Simulation summary

[rVV10] monoclinic S₄TeZr (space group P2/m, monoclinic), +3.6% shear, axes [100] and [010] (remark: without LO-TO splitting): highest Γ-point phonon frequency = 302 1/cm
[DFT-HSE06] B3 magnesium telluride (remark: without LO-TO splitting): highest Γ-point phonon frequency = 238 1/cm [measured: MgTe (phase not stated): zone-centre TO phonon = 235 cm⁻¹ (300 K, Raman spectroscopy)]
[PET-OMAD-S (machine-learned potential)] orthorhombic Co₃V₂ (space group Immm, orthorhombic), under an applied pressure of 12 GPa (remark: without LO-TO splitting): highest Γ-point phonon frequency = 310 1/cm
[DFT-HSE06] orthorhombic GeSi (space group Pmma, orthorhombic): theoretical VBM–CBM gap = 0.95 eV [measured: Si0.5Ge0.5 (alloy, amorphous): optical gap = 1.43 eV (film, hydrogenated a-Si,Ge:H, about 50 at.% Ge, magnetron sputtered, Tauc plot)]